Simulation summary

formula; system; theory; remark; result
Lu-substituted wurtzite GaN (4.17% cation-site substitution); zero stress, single Ga46Lu2N48 SQS, lowest-energy unconstrained switching path found, 48 f.u. reversed; HSE06 on r2SCAN+rVV10 geometries; not checked against measurements; ΔE_sw (switching barrier) 104.8 meV per formula unit
the gas-phase dissociative ionization e⁻ + SnMe2(OH) → SnMe2⁺ + OH + 2 e⁻; -; CCSD(T)//ωB97X-D3(BJ); not checked against measurements; thermochemical reaction threshold ΔE(0 K) 10.59 eV
P21/c monoclinic phase of HfO2 with Sc dopants at 6.25% of cation sites and charge-neutralizing O vacancies at 1.56% of sites; ε_xx = ε_yy = +2% referred to the polar phase's (001) plane, this phase's own lowest-energy orientation, one SQS realization, Hf30Sc2O63; r2SCAN+rVV10; -; "effective coordination number of scandium 6.1; average bond length of Sc 2.122 Å; effective coordination number of hafnium 6.6; average bond length of Hf 2.122 Å; effective coordination number of oxygen 3.4; average bond length of O 2.123 Å"
bare W(110); Cl atom (bonded to 3 W of the surface) of the adsorbed product of the step MoCl5 → MoCl4* + Cl*, coverage 0.88 per nm²; r2SCAN ΔSCF on r2SCAN+rVV10 geometries; "its lab check passed, but had no case like this; the product may have lower forms"; Cl 2p3/2 core-electron binding energy (CEBE) from E_F on a scale anchored to one measured line 199.51 eV